When RhZr<sub>4</sub>Mg (space group P4/mmm, #123) is calculated with DFT (r2SCAN), the plasma frequency along the a axis is 4.0 eV and the ħω_p,c is 2.2 eV.
When B1 scandium(III) nitride is calculated with HSE06+SOC, the Seebeck coefficient α at 600 K without doping is -235 μV K⁻¹ and the Seebeck coefficient α at 900 K without doping is -161 μV K⁻¹.
When MnSO3·3H2O (space group P21/c) is calculated with hybrid DFT (HSE06), the electronic contribution to the dielectric constant is 2.58, the optical refractive index is 1.61, the Δn is 0.045, the normal-incidence reflectance below the band gap is 0.054 and the α<sub>e</sub> is 10.3 Å³ per formula unit. As measured, MnSO3(H2O)3 (gravegliaite, Pnma) has a refractive index of 1.636 (single crystal, at 589 nm, greatest principal value).
When (VO)2F4·3H2O (space group C2/c) is calculated with r2SCAN+U+rVV10 and HSE06, the frequency of the highest polar LO mode is 3547 cm^-1.
We ran DFT (r2SCAN) on Mg<sub>2</sub>SrF<sub>6</sub> (space group P-31m, #162) and found that its shortest Mg–F distance is 1.98 Å and its shortest Sr–F distance is 2.44 Å.
When M-erbium orthotantalate is calculated with DFT (r2SCAN), the mean force-constant self-term for Er is 226 N/m, the mean force-constant self-term for Ta is 623 N/m and the mean force-constant self-term for O is 240 N/m.
When azane (space group P2<sub>1</sub>3, #198) is calculated with r2SCAN+rVV10 and r2SCAN (remark: signs depend on the cell's orientation), the piezoelectric constant d14 is -19.0 pC/N.
We ran DFT (r2SCAN) on Mg2ZnO3 (space group P-3m1) (at 300 K) and found that its phonon thermal conductivity in the a direction inside one 100 nm grain is 11 W/(m·K), its grain-interior phonon thermal conductivity parallel to b at 100 nm grain size is 11 W/(m·K) and its lattice thermal conductivity along the c axis within a single 100 nm grain is 4.7 W/(m·K).